DFT results

GGA-PBEsol predicts that Ni₃Cu₄ (R3m) has an average volume per atom of 10.9 A^3/atom.
r²SCAN gives Ga₂GeO₅ (Pnnm) (20 GPa) an average volume per atom of 11.0 A^3/atom.
PET-MAD-S 1.6 (machine-learned potential) gives Ag3Al5 (Cm) (+2% biaxial strain in the (001) plane) an average volume per atom of 16.7 A^3/atom.
PET-OMat-S (machine-learned potential) predicts that VIr4Pd3 (I4/mmm) has an average volume per atom of 14.5 A^3/atom.